DFT results

La2FeCo [R3m] | r2SCAN+rVV10 | resistivity times mean free path along worst axis 28.8 ×10⁻¹⁶ Ω m² | spin polarisation of current 43 %